- MoO$_{2}$Cl$_{2}$ on Si-terminated tetragonal MoSi$_{2}$(112) with 6.5 CH$_{3}$ nm⁻² preadsorbed, 1.24 nm² cell: rev-vdW-DF2 (remark: the surface itself rearranges; the layer rearranges into a higher form than its reference, and a lower one may exist; it may split as it lands; the layer has a lower arrangement that the search missed; may include a further rebuilding of the surface) Bader net charge Q$_{ads}$ -2.99 e, adsorption-induced work function change 0.68 eV, highest harmonic wavenumber of the adsorbate 635 1/cm
- SiCH2CHCH2 on the Ni/Si-terminated NiSi(010) surface (b < a < c setting): rev-vdW-DF2 Bader net charge Q$_{ads}$ -1.00 e, ΔΦ$_{ads}$ at an area of 1.16 nm² per adsorbate -0.42 eV, highest harmonic wavenumber of the adsorbate 2973 1/cm
- NO adsorbed on aminated monoclinic HfO2(001), with 3.8 bridging NH2 and 3.8 bridging OH per nm², coverage 0.95 per nm², intact: r2SCAN+rVV10 (remark: the surface is metastable, as it has a lower form) sum of the net atomic Bader charges over the adsorbate -0.06 e, adsorption-induced vacuum level shift -0.10 eV, adsorbate spin magnetic moment from Hirshfeld partitioning (absolute value) 0.91 μB
- CH3OH adsorbed on Ru(0001) precovered with 2.9 tmm per nm², 1.02 nm² cell, tmm: trimethylenemethane: rev-vdW-DF2 Bader net charge Q$_{ads}$ -0.01 e, adsorption-induced work function change -0.40 eV, highest harmonic wavenumber of the adsorbate 3676 1/cm
- atomic H adsorbed on Si-terminated TaSi2(10-12) precovered with 7.9 Br per nm², 1.53 nm² cell: rev-vdW-DF2 (remark: the surface itself rearranges; the layer has a lower arrangement that the search missed; may include a further rebuilding of the surface) Bader net charge Q$_{ads}$ -0.51 e, adsorption-induced work function change -0.06 eV, highest harmonic wavenumber of the adsorbate 1422 1/cm
- SiI$_{2}$OCH$_{3}$ on NbSi$_{2}$(10$\bar{1}$2) with Si termination and an O precoverage of 11.7 per nm², 1.53 nm² cell: rev-vdW-DF2 (remark: the surface itself rearranges; the layer rearranges into a lower form than its reference; may include a further rebuilding of the surface) Bader net charge Q$_{ads}$ -0.37 e, adsorption-induced work function change -0.78 eV, highest harmonic wavenumber of the adsorbate 3078 1/cm
- Al(CH$_{3}$CH(CH$_{2}$)CH$_{3}$)(CH$_{2}$CHCH$_{2}$) adsorbed on Al-terminated Ni$_{2}$Al$_{3}$(10$\bar{1}$1): rev-vdW-DF2 Bader net charge Q$_{ads}$ -1.77 e, ΔΦ$_{ads}$ at an area of 1.21 nm² per adsorbate 0.01 eV, highest harmonic wavenumber of the adsorbate 2998 1/cm
- H$_{2}$ on Al-terminated Al$_{3}$Ta(110) with 17.2 preadsorbed Al atoms per nm², 1.4 nm² cell: rev-vdW-DF2 (remark: a stray imaginary mode, so a lower structure may lie near) Bader net charge Q$_{ads}$ -0.02 e, adsorption-induced work function change -0.02 eV, highest harmonic wavenumber of the adsorbate 4271 1/cm
- NH$_{3}$ on F/Rh(111) at an F precoverage of 11.9 atoms/nm², 1.01 nm² cell: rev-vdW-DF2 Bader net charge Q$_{ads}$ 0.40 e, adsorption-induced work function change -0.54 eV, highest harmonic wavenumber of the adsorbate 3293 1/cm
- Mo((CH3)3CN)2Cl2 adsorbed on Mo(110) precovered with 5.7 CH3 per nm², 1.75 nm² cell: rev-vdW-DF2 (remark: a ligand has nearly left the adsorbed molecule) Bader net charge Q$_{ads}$ -1.62 e, adsorption-induced work function change 0.25 eV, highest harmonic wavenumber of the adsorbate 3081 1/cm
- atomic Si adsorbed on Si-terminated tetragonal WSi2(112) precovered with 14.5 O per nm², 1.24 nm² cell: rev-vdW-DF2 (remark: the surface itself rearranges; the layer rearranges into a lower form than its reference; may include a further rebuilding of the surface) Bader net charge Q$_{ads}$ -0.21 e, adsorption-induced work function change -0.27 eV, highest harmonic wavenumber of the adsorbate 449 1/cm
- CH$_{3}$ on Si-terminated C54 TiSi$_{2}$(111) with preadsorbed C$_{6}$H$_{6}$ (1.7 nm⁻²), 1.82 nm² cell: rev-vdW-DF2 Bader net charge Q$_{ads}$ -0.67 e, adsorption-induced work function change -0.09 eV, highest harmonic wavenumber of the adsorbate 3015 1/cm
- 1,1,2,3,4,4-hexafluorobuta-1,3-diene on clean copper (100), coverage 0.99 per nm², intact: r2SCAN+rVV10 sum of the net atomic Bader charges over the adsorbate -0.95 e, work function change upon adsorption 0.57 eV
- Mo(cyclo[CCHCHCHCHCH]) adsorbed on Si-terminated Mo3Si(110) precovered with 17.7 Si per nm², 1.35 nm² cell: rev-vdW-DF2 (remark: the surface itself rearranges; the layer rearranges into a lower form than its reference; the search may have missed a lower arrangement of the layer) Bader net charge Q$_{ads}$ -0.40 e, adsorption-induced work function change -0.81 eV, highest harmonic wavenumber of the adsorbate 3116 1/cm
- CH4 adsorbed on bare anatase TiO2(001), coverage 0.78 per nm², intact: r2SCAN+rVV10 (remark: the real surface's reconstruction is left out; the surface is metastable, as it has a lower form) sum of the net atomic Bader charges over the adsorbate -0.01 e, adsorption-induced vacuum level shift -0.06 eV
- TiCl4 adsorbed on Al-terminated Al3Ti(110) precovered with 10.0 Cl per nm², 1.4 nm² cell: rev-vdW-DF2 (remark: the surface itself rearranges; an adsorbed state may be short-lived; the layer has a lower arrangement that the search missed; may include a further rebuilding of the surface) Bader net charge Q$_{ads}$ -0.01 e, adsorption-induced work function change 0.07 eV, highest harmonic wavenumber of the adsorbate 484 1/cm
- NO adsorbed on fluorinated rutile SnO$_{2}$(110) with 4.7 terminal and 4.7 bridging F per nm², coverage 0.78 per nm², intact: r2SCAN+rVV10 (remark: the gap nearly closes, so it's sensitive to the cell and method) sum of the net atomic Bader charges over the adsorbate 0.48 e, adsorption-induced vacuum level shift -1.71 eV, adsorbate spin magnetic moment from Hirshfeld partitioning (absolute value) 0.42 μB
- AlCpCl adsorbed on Al-terminated NiAl(100): rev-vdW-DF2 (remark: an adsorbate's ring lies on the surface, and has nearly left its metal) Bader net charge Q$_{ads}$ -3.13 e, ΔΦ$_{ads}$ at an area of 1.0 nm² per adsorbate -0.07 eV, highest harmonic wavenumber of the adsorbate 2948 1/cm
- Co(Me-amd)2 adsorbed on Si-terminated CoSi2(111) precovered with 6.1 Co per nm², 1.49 nm² cell, Me-amd: N,N'-dimethylacetamidinate: rev-vdW-DF2 Bader net charge Q$_{ads}$ -0.33 e, adsorption-induced work function change -1.30 eV, highest harmonic wavenumber of the adsorbate 3041 1/cm
- O$_{3}$ adsorbed on hydroxylated α-Al$_{2}$O$_{3}$(0001), with 5.1 terminal OH and 5.1 bridging OH per nm², coverage 0.73 per nm², intact: r2SCAN+rVV10 (remark: a bond of the surface opens) sum of the net atomic Bader charges over the adsorbate -0.30 e, adsorption-induced vacuum level shift -0.63 eV
- CHCHCHC on N/Ir(111) at an N precoverage of 3.9 atoms/nm², 1.03 nm² cell: rev-vdW-DF2 Bader net charge Q$_{ads}$ -0.46 e, adsorption-induced work function change -0.74 eV, highest harmonic wavenumber of the adsorbate 3079 1/cm
- atomic chlorine on the cobalt/silicon-terminated (100) face of CoSi precovered with silicon at 16.2 atoms/nm², 1.17 nm² cell: rev-vdW-DF2 (remark: the surface itself rearranges; the layer rearranges into a lower form than its reference; the layer is metastable) Bader net charge Q$_{ads}$ -0.74 e, adsorption-induced work function change 0.46 eV, highest harmonic wavenumber of the adsorbate 325 1/cm
- Si-terminated IrSi(011) (axes b < a < c) with 5.1 Cl per nm² preadsorbed plus adsorbed atomic H, 1.57 nm² cell: rev-vdW-DF2 Bader net charge Q$_{ads}$ -0.03 e, adsorption-induced work function change -0.01 eV, highest harmonic wavenumber of the adsorbate 2145 1/cm
- ZnEt2 adsorbed on bare monoclinic ZrO2(001), coverage 0.93 per nm², intact: r2SCAN+rVV10 (remark: the surface is metastable, as it has a lower form) sum of the net atomic Bader charges over the adsorbate 0.05 e, adsorption-induced vacuum level shift -0.61 eV
- atomic C adsorbed on Ru/Si-terminated CsCl-type RuSi(110) precovered with 14.4 Si per nm², 0.97 nm² cell: rev-vdW-DF2 (remark: the surface itself rearranges) Bader net charge Q$_{ads}$ -2.58 e, adsorption-induced work function change 0.04 eV, highest harmonic wavenumber of the adsorbate 796 1/cm
- HBr adsorbed on GaN(10$\bar{1}$0) carrying a single NH$_{2}$ on every top-layer Ga and a single H on every top-layer N, coverage 1.01 per nm², intact: r2SCAN+rVV10 (remark: at best metastable, as a reacted form is lower in r2SCAN+rVV10) sum of the net atomic Bader charges over the adsorbate -0.01 e, adsorption-induced vacuum level shift -0.10 eV
- dicobalt hexacarbonyl tert-butylacetylene adsorbed on a free monolayer of WS2, coverage 0.72 per nm², intact: r2SCAN+rVV10 sum of the net atomic Bader charges over the adsorbate -0.03 e, adsorption-induced vacuum level shift 0.20 eV
- CHCCHCHC on Al/Cu-terminated η2-CuAl(001) (axis setting b < c < a): rev-vdW-DF2 Bader net charge Q$_{ads}$ -2.89 e, ΔΦ$_{ads}$ at an area of 1.23 nm² per adsorbate 0.18 eV, highest harmonic wavenumber of the adsorbate 3022 1/cm
- Hf(CH3O)(MeCp) adsorbed on Si-terminated HfSi(210) (axes b < c < a): rev-vdW-DF2 Bader net charge Q$_{ads}$ 0.27 e, ΔΦ$_{ads}$ at an area of 1.07 nm² per adsorbate -1.07 eV, highest harmonic wavenumber of the adsorbate 3143 1/cm
- atomic H on I-precovered (7.5 nm⁻²) Al-terminated θ-CuAl$_{2}$(001), 1.46 nm² cell: rev-vdW-DF2 (remark: the surface itself rearranges; may include a further rebuilding of the surface) Bader net charge Q$_{ads}$ -0.84 e, adsorption-induced work function change 0.06 eV, highest harmonic wavenumber of the adsorbate 1762 1/cm
- Al(N(CH3)2)Br adsorbed on Al-terminated D023-ZrAl3(110): rev-vdW-DF2 Bader net charge Q$_{ads}$ -0.65 e, ΔΦ$_{ads}$ at an area of 1.47 nm² per adsorbate -0.04 eV, highest harmonic wavenumber of the adsorbate 2980 1/cm
- EtSH adsorbed on bare IrO2(110), coverage 0.83 per nm², intact: r2SCAN+rVV10 (remark: the thin slab distorts; at best metastable, as a reacted form is lower in r2SCAN+rVV10) sum of the net atomic Bader charges over the adsorbate 0.43 e, work function change upon adsorption -1.10 eV